unpassivated Rh(111) surface, reaction MoO2Cl* → MoO2* + Cl* (further dissociation; following MoO2Cl2 → MoO2Cl* + Cl*; the grafted Mo is bonded to three Rh of the surface), periodic surface cell, 0.99 nm² by r2SCAN+rVV10 (remark: r2SCAN+rVV10's magnetism here may be an artefact) → Bader charge of the reacting Rh atom at the transition state 0.05 e, Bader charge of the reacting Mo atom at the transition state 1.96 e, Bader charge of the reacting Cl atom at the transition state -0.45 e